Calculated properties

Formula; Space group; System; Method; Remark; Result
the reaction NH3* → NH2* + H* on N/Ti-terminated TiN(100); -; -; RPBE//rev-vdW-DF2; -; "forward activation barrier from the adsorbed reactant 1.10 eV; apparent activation barrier, referenced to the gas-phase reactant 0.73 eV"
reaction in water with NH₂OH and Hf(OH)₃(OHf(OH)₃) as reactants and Hf(OH)₃(ONH₂) and Hf(OH)₄ as products; -; undissociated species, c = 1 mol/L, pure H2O as implicit solvent only; DLPNO-CCSD(T)/CBS//B3LYP-D4 plus ωB97M-V/SMD solvation; checked against only a few measurements; Gibbs free energy change for the reaction at 25 °C -6.1 kJ/mol
loss of one H atom from adsorbed SiH₂F₂ to the W(110) surface, leaving SiHF₂* and H*; -; -; harmonic transition-state theory on rev-vdW-DF2; "this method missed its lab check on barriers; it probably has a faster way to split"; "log10 k_f(200 °C) in s⁻¹ 12.5; log10 k_f(300 °C) in s⁻¹ 12.6; log10 k_f(400 °C) in s⁻¹ 12.7; log10 of the site-normalized backward rate constant in s⁻¹ at unit coverages, 300 °C 11.0; log10 of the reactive uptake coefficient per gas-surface collision at T = 300 °C 0.0"
orthorhombic (Pca2_1) Hf₀.₅Zr₀.₅O₂(001) ferroelectric capacitor with Zr-terminated ZrN(111) electrodes at zero bias; -; single-domain ordered-alloy slab with 8 cation planes, rock-salt-structured ZrN strained to match it, abrupt contacts, P = 0 for cubic fluorite; LDA on r²SCAN+rVV10 geometries; "the same calculation in HSE06 missed its lab check; the electrode is strained by up to 6.7%; a band edge is near the Fermi level in r2SCAN+rVV10, so carriers may spill into the film"; "electron SBH at the interface on the tail side of the polarization vector 0.69 eV; n-type Schottky barrier with polarisation pointing towards the interface 0.19 eV; p-type SBH (polarization away from the interface) 3.27 eV; Φ_p (P pointing toward the interface) 3.77 eV"
a 3-atom Cu cluster on bare tetragonal W2N(001), of the β-Mo2N type; -; lowest form found, unreacted with the surface; r²SCAN+rVV10; "this method missed its lab check; the slab's magnetism may be an artefact; the surface is metastable, as it has a lower form"; "formation energy per atom relative to the bulk metal 0.25 eV; E_b = (E_slab + n E_atom − E_cluster/slab)/n 3.89 eV"
gas-phase dissociative ionization e⁻ + SnH3(vinyl) → SnH2(vinyl)⁺ + H + 2 e⁻; -; -; CCSD(T)//ωB97X-D3(BJ); not checked against measurements; 0 K thermochemical limit for the reaction 10.23 eV
As_Se defect in a free-standing 2H-MoSe₂ monolayer; -; -; r²SCAN+rVV10; such values missed their lab check; "(-/0) defect level above the top of the valence band 0.43 eV; (-/0) defect level below the bottom of the conduction band 1.14 eV; defect level ε(0/-1) with respect to the vacuum level -5.15 eV"
single Rh adatom on Rh(111) with 25% of the surface-layer atoms replaced by Al; -; -; r²SCAN+rVV10; "this method missed its lab check on metal adatoms; the program warned about an electronic state; the slab's magnetism may be an artefact; the added element's arrangement is assumed"; E_b of the adatom relative to the free atom (negative = bound) -4.426 eV
a 6-layer stack of InSe in AbbA BccB CaaC AbbA BccB CaaC stacking; -; sites lettered from the bottom, anions in capitals; rev-vdW-DF2; not checked against measurements; "average electrostatic potential at the atoms of layer 2 relative to those of layer 1 (layers numbered from the bottom) 14.7 mV; average electrostatic potential at the atoms of layer 3 relative to those of layer 2 (layers numbered from the bottom) -0.9 mV; average electrostatic potential at the atoms of layer 4 relative to those of layer 3 (layers numbered from the bottom) -4.1 mV; average electrostatic potential at the atoms of layer 5 relative to those of layer 4 (layers numbered from the bottom) -8.7 mV; average electrostatic potential at the atoms of layer 6 relative to those of layer 5 (layers numbered from the bottom) -28.7 mV"
wurtzite GaN with B on 2.08% of the cation sites; -; stress-free, one quasi-random Ga47BN48 cell, uniform polarization reversal through the layered hexagonal structure; r²SCAN+rVV10; -; "ferroelectric polarization P_s along c, half of the total reversal 2P_s 135.3 μC/cm²; average relative displacement of anions and cations on polarization reversal 1.271 angstrom; effective charge per anion over the polarisation reversal path -2.97 e"
the reaction SiN* → N* + Si* on Si-terminated CoSi2(111); -; -; rev-vdW-DF2; the surface itself rearranges; "length of the breaking N-Si bond in the transition state 2.55 angstrom; abs(ν_imag) at the TS, rigid slab 46 cm⁻¹; net adsorbate charge at the transition state from Bader analysis -1.57 e; ZPE difference between transition state and initial state -0.03 eV"
otherwise bare Si(001)-2×1; -; band of the twist of SiH2 bonded to Ge and Si (one mode per cell) at the reacting site before the step SiH2* → SiH* + H* (bridging neighbouring atoms of two dimers in one row (Si and Ge)), cell area 2.4 nm²; PBEsol; -; vibrational frequency in the harmonic approximation 551 cm⁻¹
amorphous oxide with a metal composition of In:Ga:Zn = 2:1:1; -; "Zn atom (neighbours O at 1.96, 2.00, 2.07 and 2.16 Å; H at 1.72 Å; nearest metal Zn at 2.81 Å; 1.72 Å from the defect) at interstitial H (charge -1; as H on metal; nearest metals Zn at 1.7 Å, Zn at 1.8 Å, In at 2.1 Å, In at 3.1 Å and In at 3.3 Å)"; r2SCAN; "such values missed their lab check; a learned potential made the glass; usually not the lowest form at this charge"; "⁶⁷Zn quadrupolar coupling constant C_Q 16.8 MHz; EFG tensor asymmetry 0.54"
NH₂⁺ + Ta(NH₂)₃ + 2e⁻ fragmentation channel of gas-phase Ta(NH₂)₄ under electron impact; -; -; PBE0-D3(BJ)//ωB97X-D3(BJ); not checked against measurements; 0 K thermochemical limit for the reaction 15.09 eV
SrRh₂P₂; I4/mmm; crystal structure from r2SCAN; HSE06; -; "areal ballistic conductance for transport normal to the (001) plane 0.469 ×10¹⁵ S/m²; areal ballistic conductance for transport normal to the (100) plane 0.498 ×10¹⁵ S/m²; areal ballistic conductance for transport normal to the (110) plane 0.506 ×10¹⁵ S/m²; areal ballistic conductance for transport normal to the (101) plane 0.505 ×10¹⁵ S/m²; areal ballistic conductance for transport normal to the (111) plane 0.511 ×10¹⁵ S/m²"
Cu₂O(100) with 5.6 bridging OH/nm² (model of native copper oxide); -; "reaction [C5H7O2]* + HfCl4 → Cl* + [C5H7O2]HfCl3* at a full inhibitor layer of acetylacetone (enol) (bound by Hacac + OH* → C5H7O2* + H2O; 2.8 per nm²), 1.43 nm² periodic slab, gas held at 10 Pa"; transition-state theory on r²SCAN+rVV10; "not checked against measurements; a product has no bond to the surface, and might desorb; from a constrained structure, not a true saddle; other bonds change too; with estimated vibrations"; log10(k_rev/s⁻¹) at 250 °C 2.0